First-principles data

fcc Cu | LDA | effective isotropic shear modulus μ 64.4 GPa | Young's modulus (isotropic average) 173 GPa | isotropic Poisson ratio ν 0.348 | C11 234 GPa | C12 168 GPa | C13 168 GPa [experiment: shear modulus 45 GPa (fcc), Young's modulus 130 GPa (fcc), Poisson's ratio 0.33 (fcc, polycrystal), C11 176.2 GPa (0 K, adiabatic), C12 123.9 GPa (single crystal, 293 K, adiabatic)]
NbFeSb (space group F-43m, #216) | optB88-vdW | effective isotropic shear modulus μ 77.9 GPa | Young's modulus (isotropic average) 202 GPa | isotropic Poisson ratio ν 0.298 | C11 309 GPa | C12 95.3 GPa | C13 95.3 GPa